Computed values

According to LDA, monoclinic Fe2O5 in C2/m, monoclinic (on the lattice of Ru2O5) has a D(E) averaged from about 0.2 eV below to about 0.2 eV above EF of 0.902 states/eV per atom, an electron spin polarization in an energy window around EF of 27.78 % and a largest on-site spin moment of 1.678 Bohr magnetons.

According to BEEF-vdW, hexagonal Nb2AlB6 in P6/mmm, hexagonal (on the lattice of MgNb2B6) has a D(E) averaged from about 0.2 eV below to about 0.2 eV above EF of 0.267 states/eV per atom.

According to rSCAN, trigonal NiSe2 in P-3m1, trigonal has a D(E) averaged from about 0.2 eV below to about 0.2 eV above EF of 0.439 states/eV per atom and an average Fermi velocity of 4.978 10⁵ m/s.

According to r2SCAN+SOC, tetragonal Al4Zn3Ca in P4/mmm, tetragonal has a D(E) averaged from about 0.2 eV below to about 0.2 eV above EF of 0.286 states/eV per atom.

According to r²SCAN, tetragonal Fe2Mn4GeSi in P-4m2, tetragonal (at 4 GPa) (remark: doubtful) has a D(E) averaged from about 0.2 eV below to about 0.2 eV above EF of 0.379 states/eV per atom, an electron spin polarization in an energy window around EF of 95.79 % and a largest on-site spin moment of 3.147 Bohr magnetons.

According to optB86b-vdW, rhombohedral Pt3Ru2 in R-3m, rhombohedral (+0.8% biaxial strain in the (0001) plane) has a D(E) averaged from about 0.2 eV below to about 0.2 eV above EF of 1.096 states/eV per atom.

At the r2SCAN+SOC level, WMoRu in P4/nmm shows a D(E) averaged from about 0.2 eV below to about 0.2 eV above EF of 0.677 states/eV per atom.

At the GGA-PBEsol level, tetragonal Pb2NiRhCa in I-4m2, tetragonal shows a D(E) averaged from about 0.2 eV below to about 0.2 eV above EF of 0.609 states/eV per atom, an elastic constant C11 of 63.71 GPa, an elastic constant C12 of 70.39 GPa, an elastic constant C13 of 70.68 GPa, an elastic constant C33 of 94.58 GPa and an elastic constant C44 of 21.23 GPa.

At the HSE12 level, tetragonal Pd2PtTi in P4/mmm, tetragonal (remark: doubtful: the average over energy may be far from the value at the Fermi level itself, and can even change the other way) shows a D(E) averaged from about 0.2 eV below to about 0.2 eV above EF of 0.130 states/eV per atom.

According to LDA (VWN), ζ′-SnAu5 (at 5 GPa) has a D(E) averaged from about 0.2 eV below to about 0.2 eV above EF of 0.275 states/eV per atom.

At the WC level, hexagonal Pd3Pt in P-6m2, hexagonal (on the lattice of PtAu3) shows a D(E) averaged from about 0.2 eV below to about 0.2 eV above EF of 2.533 states/eV per atom and an average Fermi velocity of 2.174 10⁵ m/s.

According to GGA-PBEsol, rhombohedral ordered PbGe0.4Si0.6 in R3m, rhombohedral (on the lattice of Sn5Ge2Si3) (remark: doubtful) has a D(E) averaged from about 0.2 eV below to about 0.2 eV above EF of 0.371 states/eV per atom.

At the r²SCAN level, trigonal WNbSe2Te2 in P3m1, trigonal shows a D(E) averaged from about 0.2 eV below to about 0.2 eV above EF of 0.523 states/eV per atom.

At the LDA level, triclinic AuSeH in P-1, triclinic shows a D(E) averaged from about 0.2 eV below to about 0.2 eV above EF of 0.049 states/eV per atom.

At the LDA level, monoclinic SnTiSe2Te2 in C2/m, monoclinic shows a D(E) averaged from about 0.2 eV below to about 0.2 eV above EF of 0.460 states/eV per atom.

At the PBEsol+D3(BJ) level, rhombohedral ZnGeAs2 in R3m, rhombohedral (on the lattice of ZnSnAs2) shows a D(E) averaged from about 0.2 eV below to about 0.2 eV above EF of 0.181 states/eV per atom and an average Fermi velocity of 4.491 10⁵ m/s.